DFT (PBEsol) run on (010) monoclinic Li2ScBiS4 surface (space group C2/m), 9.4 Å film finished: average nearest-neighbor distance ⟨dNN⟩ = 2.477 Å, slab thickness between the outermost nuclei = 7.973 Å, separation of the closest pair of atoms = 2.332 Å
r²SCAN+D4 run on trigonal Ga2NP (space group P3m1) finished: atomic volume = 15.4 Å^3/atom
LAK run on magnesium metatitanate (MgTiO3), (0001) film, about 9 Å thick, with Ge for the outermost Ti finished: IP = 7.63 eV
rev-vdW-DF2 run on Sb3GaSe4Te2 (space group Cm), sheet, 2 layers (remark: doubtful) finished: work function Φ = 4.98 eV